## the reaction Ir(EtCp)* + O* → Ir(cyclo[C(CHCH3)CHCHCHCH])* + OH* on Ir(111)
rev-vdW-DF2 results
remark: this method puts whole depositions too far uphill
ΔEr (each adsorbed species calculated separately): 0.42 eV

## amorphous InGaZnO4 of low density (5.24 g/cm³), Ga atom (bonded to 4 O; 3.01 Å from the defect) at interstitial H (charge -1; as H on metal; nearest metals In at 1.8 Å, In at 2.8 Å, Ga at 3.0 Å, Zn at 3.2 Å and In at 3.3 Å)
r2SCAN results
remark: not checked against measurements; a learned potential made the glass; usually not the lowest form at this charge; includes a lasting rearrangement of the glass; without the cell's charged background, about 0.2 eV higher per unit of positive charge; with the core hole its sign may differ
initial-state Ga 1s core-level binding energy shift relative to the Ga average in the defect-free film: -0.01 eV
initial-state contribution to the Ga 1s binding energy shift, referenced to the same atom with no defect present: -0.01 eV

## MoO2 adsorbed on Mo(110) with an O precoverage of 10.7 nm⁻², 1.12 nm² cell
r2SCAN+rVV10//rev-vdW-DF2 results
remark: the same calculation in rev-vdW-DF2 missed its lab check on clean surfaces; the layer rearranges into a higher form than its reference, and a lower one may exist; an adsorbed state may be short-lived; the layer has a lower arrangement that the search missed
change in adsorbate binding energy from the clean surface (positive = weakened, negative = strengthened): 2.32 eV

## Ar + Sc system (two neutral atoms in free space), lowest electronic state found, relative to the separate atoms
scalar-relativistic r2SCAN results
remark: not checked against measurements
interaction energy at a separation of 3 Å: 0.151 eV
interaction energy at a separation of 3.25 Å: 0.090 eV
interaction energy at a separation of 3.5 Å: 0.051 eV